Computed values

r2SCAN+rVV10 gives perovskite CaTiO3 with 1 Ti replaced by Nb and 1 O by N in a supercell of 8 formula units (zero-stress geometry in P1, lowest-energy atomic arrangement found, axes chosen so that apc ≤ bpc ≤ cpc) (remark: not checked against measurements) a length of lattice vector a of 3.814 angstrom, a cell parameter along the b axis of 3.823 angstrom, a unit cell parameter c of 3.850 angstrom, a cell volume per formula unit of 56.14 Å³, a mean octahedron–anion–octahedron bond angle of 153.6 degrees and a largest absolute difference between a cell angle and 90° of 1.0 degrees.
detailed balance with unit sticking on r2SCAN+rVV10//rev-vdW-DF2 predicts that the ZnF2/Ir(111) adsorption system (remark: the same calculation in rev-vdW-DF2 missed its lab check on binding energies) has a desorption rate constant at 200 °C, log10(k/s⁻¹) of -3.3, a desorption rate constant at 300 °C, log10(k/s⁻¹) of -0.2 and a desorption rate constant at 400 °C, log10(k/s⁻¹) of 1.9.
DD-PBE0 on HSE06 geometries gives interstitial Y in diamond cubic Si (Fd-3m) (charge +1, spin 1, about C3v symmetry, nucleus: Si with 4 Si at 2.35 to 2.36 Å, 5.97 Å from the atom with the most spin, mean of 6 alike) (remark: the ground state is unsure; the isotropic part lacks core polarization) an isotropic hyperfine constant a(²⁹Si) of -6.49 MHz and an anisotropic ²⁹Si hyperfine constant b (A∥ = a + 2b) of -0.32 MHz.
r2SCAN+rVV10 predicts that the reaction O-SiMe3* + SiH2Cl2 → O-SiH2Cl* + SiMe3Cl (inhibitor's displacement; following O-H* + SiMe3(NMe2) → O-SiMe3* + HNMe2; the grafted Si is bonded to one O of the surface) on hydroxylated α-cristobalite SiO2(101) with 4.9 single silanols per nm² (1.63 nm² surface cell) has a Bader charge of the reacting O atom at the transition state of -1.66 e and a Bader charge of the reacting Cl atom at the transition state of -0.74 e.
r²SCAN predicts that an In atom (neighbours O at 2.06, 2.08, 2.14, 2.19 and 2.23 Å; nearest metal Zn at 3.06 Å; 5.03 Å from the defect) at interstitial H (charge 0; as H on metal; nearest metals Zn at 1.7 Å, Zn at 1.7 Å, Zn at 2.6 Å, Zn at 2.7 Å and Zn at 3.0 Å) in amorphous InGaZnO4 (cooled at 270 K/ps) (remark: a learned potential made the glass; this method's Ga and In couplings were 30 to 70% too small in two measured radicals; the isotropic part lacks core polarization; this form is never the stable one in HSE06) has an isotropic hyperfine constant A_iso of ¹¹⁵In of -19.3 MHz, a ¹¹⁵In hyperfine coupling tensor principal component (smallest in magnitude) of -18.2 MHz, an A_mid(¹¹⁵In) (hyperfine principal value of intermediate magnitude) of -19.6 MHz and a largest-magnitude principal value of the ¹¹⁵In hyperfine tensor of -20.0 MHz.
r2SCAN+rVV10//rev-vdW-DF2 gives EtCp adsorbed on Si-terminated CoSi2(111) (remark: the same calculation in rev-vdW-DF2 missed its lab check) a formation energy w.r.t. CH4(g) + H2(g) of 6.95 eV.
rev-vdW-DF2//r2SCAN+rVV10 gives the reaction O-H* + SiMe3(NMe2) → O-SiMe3* + HNMe2 (SiMe3(NMe2) = (dimethylamino)trimethylsilane) on amorphous HfO2 with 6.7 OH per nm² (1.19 nm² cell) (remark: not checked against measurements; one patch of a glass that a learned potential made; other bonds change too) an E(separated products) − E(separated reactants) of -0.47 eV and a byproduct desorption energy, E_des of 0.51 eV.
HSE06 gives hydrogen interstitial in an amorphous Al2O3 capacitor stack with W(110) electrodes (at interface 1, 1.1 Å away from the last atomic plane of the electrode, 8.8×10¹³ cm⁻²) (remark: one site in one model; not checked against measurements) a formation energy with EF at the electrode Fermi level, relative to H2 molecules of -0.83 eV.
DD-PBE0 on HSE06 geometries predicts that B on Ga's site next to interstitial N in wurtzite GaN (P63mc) (charge 0, spin 1/2, about Cs symmetry, nucleus: Ga with 4 N at 1.94 to 1.97 Å, 4.28 Å from the atom with the most spin, mean of 2 alike) (remark: the isotropic part lacks core polarization) has an A_iso(⁶⁹Ga) of 14.9 MHz and a Ga-69 dipolar hyperfine constant A_dip (A∥ = A_iso + 2A_dip) of 1.59 MHz.
r2SCAN-D4//ωB97X-D3(BJ) gives gaseous TeI2 (name: tellurium diiodide) (remark: not checked against measurements; probably a little low, as the bonds to iodine come out too short) an EA_vert of 1.41 eV and a vertical detachment energy of the anion of 3.16 eV.
LAK on r2SCAN geometries predicts that an O atom (bonded to 3 In; 3.50 Å from the defect) at an O vacancy holding one H (charge +1; as H on metal; the missing O was bonded to 1 In, 1 Ga and 2 Zn; nearest metals Zn at 1.8 Å, Zn at 2.1 Å, In at 2.5 Å, Ga at 2.9 Å and Zn at 3.4 Å) in amorphous In-Ga-Zn oxide (In:Ga:Zn = 4:2:3) (remark: such values missed their lab check; a learned potential made the glass) has a ¹⁷O C_Q of 5.24 MHz.
r²SCAN predicts that the 180° domain wall on (11-20) in wurtzite AlN (the armchair inversion boundary, at -4% biaxial strain across the polar axis) (remark: not checked against measurements) has an EDW of 340.9 mJ/m², a domain-wall migration barrier per unit area of 458.1 mJ/m² and a ΔP across the domain wall of 309.0 μC cm⁻².
transition-state theory on rev-vdW-DF2//r2SCAN+rVV10 predicts that the reaction WOCl4 → WOCl3* + Cl* at a full inhibitor layer of butanethiol (bound by BuSH → C4H9* + S* + ½ H2; 2.7 per nm²), less one molecule per cell, on clean (110) surface of tungsten (supercell area 1.48 nm², p_gas = 10 Pa) (remark: not checked against measurements; an unconfirmed saddle; the product can fall back, so it assumes a further step that takes 1 s; with estimated vibrations) has a lg(r_net / s⁻¹) per site, competing pathways excluded, T = 250 °C of 2.9, a lg(r_net / s⁻¹) per site, competing pathways excluded, T = 400 °C of 2.2 and a lg(r_net / s⁻¹) per site, competing pathways excluded, T = 550 °C of 1.8.
r2SCAN+rVV10//rev-vdW-DF2 gives an adlayer of atomic I on Cu(111) (0.9 nm² cell) an integral formation energy per adsorbate at 7.8 nm⁻², referred to gaseous I2 of -1.67 eV.
LAK + Landauer transport predicts that the Σ3 (111)[1-10] symmetric tilt grain boundary (coherent twin) in fcc Al (remark: the same calculation in r2SCAN missed its lab check) has an area-specific resistance of 0.134 fΩ m², a mean electron reflectivity of 15.5 % and a ballistic Landauer conductance per unit area of 1.159 ×10¹⁵ S/m².
rev-vdW-DF2 predicts that CH2C(CH2)NC(CH3)NC(CH2)CH2 on Ni-terminated δ-Ni2Si(100), axes b < a < c has a net adsorbate charge (Bader partitioning of the electron density) of -1.19 e, a change in work function due to adsorption of one adsorbate per 1.57 nm² of -0.82 eV and a highest harmonic vibrational frequency of the adsorbate of 3126 cm⁻¹.
optB88-vdW//rev-vdW-DF2 gives the reaction Al(Cp)* → Al* + (Cp)* on Al/Co-terminated CoAl(110) (remark: this method puts whole depositions too far uphill) a reaction energy at infinite separation of the adsorbed species of 0.53 eV.
transition-state theory on r2SCAN+rVV10 gives triethylaluminium adsorbed on a full inhibitor layer of (dimethylamino)trimethylsilane (bound by SiMe3(NMe2) → SiC5H14N* + ½ H2; 1.9 per nm²) on clean (0001) surface of ruthenium (supercell area 1.57 nm², p_gas = 10 Pa) (remark: not checked against measurements; the inhibitors move aside, over an unknown barrier; with estimated vibrations) a log10 of the equilibrium site occupancy (fraction of sites) by the intact molecule at 250 °C, neglecting reactions of -6.6.
r2SCAN on HSE06 geometries predicts that a Ga-on-As antisite defect in zinc-blende GaAs (F-43m) (charge +1, spin 3/2, about Td symmetry, nucleus: Ga with 4 As at 2.45 to 2.46 Å, 4.72 Å from the atom with the most spin, mean of 12 alike) (remark: the ground state is unsure) has a net spin within the atom's Voronoi cell of -0.002 electrons.
HSE06+rVV10 on r2SCAN+rVV10 geometries gives lone tin atom on a free-standing one-layer 1T-HfSe2 membrane with one missing Se atom in the top face (remark: not checked against measurements; assumes that the spin changes freely) a penetration barrier from above, relative to the landing site of 3.14 eV and a crossing barrier from the lower face to the upper face, with the landed adatom as initial state of 1.78 eV.
r2SCAN-D4//ωB97X-D3(BJ) gives the gas-phase dissociative electron attachment e⁻ + Mo(allyl) → Mo⁻ + allyl (remark: not checked against measurements) a thermochemical onset at 0 K of 1.25 eV.
HSE06 gives nickeline (NiAs) (P63/mmc) (crystal structure from r2SCAN) (remark: the lattice has imaginary phonons at 295 K in one or more functionals) an average Fermi velocity of 10.1 ×10⁵ m/s.
r2SCAN+rVV10 predicts that a surface Mo atom (bonded to H and 10 Mo, and to C of the adsorbate; level with the adsorbate-free surface's top heavy atom; one of 2 alike) beside reacted SiMe2(NMe2)2 (split into C5H15N2Si (on Mo) and CH3 (on Mo)) on pristine molybdenum (110) substrate (0.89 nm⁻² coverage) (remark: other products may be lower) has an internuclear distance of the molybdenum-hydrogen bond of 2.02 angstrom, a smallest bond length d(Mo–Mo) of 2.65 angstrom, a max. Mo-Mo bond distance of 3.16 angstrom and a Mo–C(ads) bond length of 2.36 angstrom.
r2SCAN+rVV10 predicts that freestanding monolayer h-BN with W substituted at the B site (remark: depends on the cell's size; not checked against measurements) has a defect formation energy (DFE) at q = 0 vs. W(bcc) and B(α) of 7.91 eV.
ωB97M-V//PBE0-D3(BJ) predicts that the gas-phase reaction Al(C2H5)2(CH3O) → Al(C2H5)2 + CH3O (remark: not checked against measurements) has a heat of reaction, ΔH, at 298 K of 487.3 kJ mol⁻¹.
PBEsol predicts that Ta at the coincidence interface of Mo(110) with Si-terminated 3C-SiC(111) (one solute atom per 0.84 nm², matched at 6:5 surface cells, rotated by 19.5°, SiC strained by 2.3% and 0.2%) (remark: not checked against measurements; an idealized interface, with no sites tried inside the SiC) has an E_seg at the most favorable segregation site, relative to a substitutional site in bulk Mo (negative if bound) of -0.07 eV.
ωB97M-V/SMD//B3LYP-D4 with 12 explicit outer waters predicts that the aqueous half-reaction [Cu(C2H3N3)(H2O)5]²⁺ + e⁻ ⇌ [Cu(C2H3N3)(H2O)2]⁺ + 3 H2O (ligand, in any protonation state: 1,2,4-triazole) (remark: the method's mean absolute error on like measurements is 0.19 V; a structure keeps a stray imaginary mode) has a standard reduction potential vs. SHE of 0.26 V.
r2SCAN+rVV10//rev-vdW-DF2 predicts that the reaction SiI2N(C(CH3)(NCH3))(CH3)* → SiIN(C(CH3)(NCH3))(CH3)* + I* on Ni/Si-terminated NiSi(111) (remark: the same calculation in rev-vdW-DF2 missed its lab check) has an activation barrier relative to the adsorbed reactant of 0.14 eV.
PBEsol gives AlB2-type NbB2 (crystal structure from r2SCAN) a Sharvin conductance per unit area through the (0001) plane of 1.26 ×10¹⁵ S/m², a Sharvin conductance per unit area through the (10-10) plane of 1.24 ×10¹⁵ S/m², a Sharvin conductance per unit area through the (11-20) plane of 1.25 ×10¹⁵ S/m² and a Sharvin conductance per unit area through the (10-11) plane of 1.24 ×10¹⁵ S/m².
rev-vdW-DF2 predicts that cyclo[C(CH2CH3)(SiCl3)CHCHCHCH]* ⟶ cyclo[C(CH2CH3)(SiCl2)CHCHCHCH]* + Cl* on NiSi2(111) with Si termination has a d(Si–Cl) at the transition state for the bond being cleaved of 2.85 angstrom, an absolute value of the transition-state imaginary frequency, frozen slab of 106 cm⁻¹, a Q_ads^TS (Bader, net) of -1.59 e and a ΔZPE‡ (forward) of -0.06 eV.
LAK on r2SCAN geometries gives an In atom (bonded to 6 O; 2.78 Å from the defect) at interstitial H (charge -1; as a hydroxyl; nearest metals In at 2.8 Å, In at 2.8 Å, In at 2.9 Å, In at 3.0 Å and In at 3.1 Å) in amorphous In-Ga-Zn oxide (In:Ga:Zn = 2:1:1) (remark: such values missed their lab check, which had only other elements; a learned potential made the glass; it may ionize in a larger cell; metals trap two of the electrons, and in HSE06 such forms are almost never as stable as charge +1; includes a lasting rearrangement of the glass) a ¹¹⁵In C_Q of -299 MHz.
CCSD(T)//PBE0-D3(BJ) predicts that the gas-phase reaction WO2Br2 + SiH4 → WO2HBr + SiH3Br (remark: not checked against measurements) has a ΔrH(298 K) of 52.5 kJ mol⁻¹.